{"formula": "ZrO2 + 6.25 at.% Mg + 6.25 at.% W (cation basis), orthorhombic Pbca, antipolar", "case": "no applied stress, one SQS realization with cell contents Zr28Mg2W2O64", "xc": "HSE06 on r2SCAN+rVV10 geometries", "remark": "not checked against measurements", "computed band gap (counting any defect levels) [eV]": 4.05}
{"formula": "magnesium- and zirconium-codoped wurtzite AlN, with 8.33% and 8.33% of cation sites occupied, respectively", "case": "uniform switching path through layered-hexagonal, (0001) film, ε_biax = -2%, one quasirandom Al40Mg4Zr4N48 cell", "xc": "HSE06 on r2SCAN+rVV10 geometries", "computed band gap (at the transition state) [eV]": 2.82}
{"formula": "Hf0.5Zr0.5O2 (polar orthorhombic Pca2₁) doped with Er on 6.25% of the cation sublattice and charge-balanced by vacancies on 1.56% of O sites", "case": "polar-phase (001) in-plane lattice, ε∥ = -2%, this phase in its lowest-energy epitaxial orientation, single quasirandom Hf15Zr15Er2O63 supercell", "xc": "PBEsol", "remark": "not checked against measurements; 4f levels left out", "computed band gap (counting any defect levels) [eV]": 3.42}
{"formula": "Zn-Hf co-doped h-BN-like Al0.67Sc0.33N (8.33% Zn, 8.33% Hf of cation sites), constrained to be planar", "case": "no applied stress, one SQS realization with cell contents Al24Sc16Hf4Zn4N48", "xc": "r2SCAN", "remark": "the same calculation in HSE06 missed its lab check", "computed band gap (counting any defect levels) [eV]": 1.37}